DFT results

Crystal & Space group & Case & Functional & Remark & Result \\
\hline
h-BN & #194 & O$_{N}$–Mg$_{B}$, at the measured lattice, charge -1, spin 1/2, about Cs symmetry, nucleus: N with 2 B at 1.38 to 1.39 Å and 1 Mg at 1.92 Å, 3.93 Å from the atom with the most spin, mean of 2 alike & r²SCAN on HSE06 geometries & in a test radical the isotropic part was over 25% off the all-electron value & ¹⁴N isotropic hyperfine coupling constant 0.95 MHz; dipolar hyperfine coupling T of ¹⁴N (A∥ = A$_{iso}$ + 2T) 0.20 MHz \\
heavily doped ZnTe (F-43m) with 1.56% substitution of Zn by Na ([Na] = 2.8×10²⁰ cm⁻³) & - & periodic array of neutral dopants, at the undoped r2SCAN+rVV10 lattice, no spin-orbit coupling & TASK on r²SCAN geometries & not checked against measurements & number of mobile holes per impurity atom 1 \\
reaction Ti(N(CH3)2)2Cl2* → Ti(CH3NCH2)(N(CH3)2)Cl2* + H* on Al-terminated γ-TiAl(110) precovered with 5.8 C2H5 per nm² & - & 1.37 nm² cell & optB88-vdW//rev-vdW-DF2 & the same calculation in rev-vdW-DF2 missed its lab check on clean surfaces' barriers; the surface itself rearranges; may include a further rebuilding of the surface & activation energy (E$_{a}$) relative to the adsorbed reactant state 2.02 eV; transition-state energy referenced to the vapor-phase reactant 1.21 eV \\
Ta & #229 & randomly distributed substitutional Mo on Ta sites, 3.0 per 100 lattice sites & PBEsol & - & minimum interatomic distance r$_{min}$ for Mo-Mo pairs 2.79 Å; minimum interatomic distance r$_{min}$ for Mo-Ta pairs 2.75 Å; minimum interatomic distance r$_{min}$ for Ta-Ta pairs 2.79 Å \\